First-principles data

According to r²SCAN+U and HSE06, MnCuF6 (R-3) has an ε(0) of 5.9.